Simulation summary

Sn₅SiGe₆ (P3m1, no. 156), (0001) in-plane biaxial strain of -2% / HSE06 hybrid DFT / electronic density of states near the Fermi level (within about 0.4 eV): 0.031 states/eV per atom
iron cyanamide (FeCN₂) (P6̄m2, no. 187) / DFT-LDA / electronic density of states near the Fermi level (within about 0.4 eV): 0.524 states/eV per atom / highest spin moment of any atom: 3.206 μ_B